compound & space group & case & theory & remark & net spin on the atom (in its Voronoi cell) [electrons] \\
\hline
monoclinic hafnium(IV) oxide & #14 & Sr replacing Hf paired with Nb replacing Hf, charge 0, spin 1/2, about C1 symmetry, nucleus: Hf with 7 O at 2.02 to 2.46 Å, 2.03 Å from the atom with the most spin & PBEsol on HSE06 geometries & this charge is never the stable one & -0.010 \\